Compound; Space group; System; Functional; Remark; Calculated electronic band gap [eV]; experimental value
K1 O6 Sc1 Sn2; Amm2; -; HSE06; -; 2.50; -
ordered Sc0.25In0.75N; P3m1; -; HSE06; -; 1.55; -
ordered W0.5Mo0.5O3; Amm2; (001) plane strained biaxially by -2%; HSE06@PBE; -; 3.17; -
Mo1 S2; R3m; lattice fixed to that of MoSe2; LDA; -; 0.47; -
CeAu4Si2; Cmmm; -; r2SCAN; -; 0.00; -
ordered Si0.5Ge0.5; R-3m; -; GW (G0W0 from PBE); -; 0.92; Si0.5Ge0.5 (alloy, amorphous): optical gap 1.43 eV (film, hydrogenated a-Si,Ge:H, about 50 at.% Ge, magnetron sputtered, Tauc plot)
Ga3 O4; Fd-3m; -; PBE; -; 0.00; -
ordered MoS0.5Se1.5; P-6m2; (0001) plane strained biaxially by -0.5%; GFN1-xTB (tight binding); doubtful: it relaxed to a cell whose proportions differ from the given one's by over 8%; 0.40; -
Mo1 S9 W2; Cmmm; -; HSE06; -; 0.00; -
ordered Sn0.625Si0.375; P1; -2.4% biaxial strain in (001), no Poisson relaxation; LDA; -; 0.00; -
ordered Si0.5Ge0.25Sn0.25; P-4m2; uniaxially strained by -3% along [001]; SCAN; -; 0.31; -
As4 Ba1 Fe4 Rb1; Cmmm; without spin polarization; PBE; -; 0.00; -
O6 Sn1 Ti2; C2; -; GW (G0W0 from PBE); -; 5.65; -
NiCuIn3; P3m1; -1.5% uniaxial strain along [1-100], other dimensions held; LDA; -; 0.00; -
CsMoIn2F6; Fm-3m; -; PBE; -; 0.00; -
O2 Sn1 Zn1; P4mm; external pressure of 2 GPa; PBE+D3(BJ); -; 0.85; -
CaCdBiF; P4/nmm; -; PBEsol; -; 0.21; -
Al1 La2 O6 Y1; Pm; -; HSE03; -; 4.36; -
Br2 P2 Y2 Zn1; R3m; lattice fixed to that of Y2CdP2Br2; AM05; -; 0.20; -
Ag1 Au1; P-6m2; -; WC; -; 0.00; -
Nb1 Sc2 Se6 Ta1; R3; -; r2SCAN; -; 0.00; -
Co2 Ta1; Fd-3m; lattice fixed to that of TaV2; PBE; -; 0.00; -
Ga1 P1; -; external pressure of 4 GPa; GW (G0W0 from PBE); -; 2.16; Ga1 P1 (F-43m) at ambient pressure: band gap 2.26 eV (approximate)
ordered InSe0.5S0.5; P-6m2; -; PBE+D3(BJ); -; 0.44; -